DFT results

When AgF5Mg2 (Cmcm) (+2% biaxial strain in the (001) plane, other dimensions held) is calculated with r2SCAN-L, the calculated band-gap energy is 2.57 eV.
When a nanosheet of InSiTe3 is calculated with evGW0@r2SCAN, the calculated band-gap energy is 2.08 eV.
We ran HSE06+D3(BJ) on H11Na2O8P (Pmn21) and found that its calculated band-gap energy is 7.22 eV.
When C2MgZr3 (P63/mmc) is calculated with DFT-HSE06, the calculated band-gap energy is 0.00 eV.
We ran HSEsol on HfSSe (Pm) and found that its calculated band-gap energy is 1.09 eV.
We ran AM05 on HfCuGa (P-62m) and found that its calculated band-gap energy is 0.00 eV.
We ran LAK on C4HfPTi4 (I4/mmm) (on the lattice of HfZr4C4P) and found that its calculated band-gap energy is 0.00 eV.
When anticotunnite Mg2Si (+1.6% uniaxial strain along [001]) is calculated with DFT-PBEsol, the calculated band-gap energy is 0.00 eV. In the lab, unstrained Mg2Si (antifluorite, Fm-3m) shows a band gap of 0.77 eV (0 K).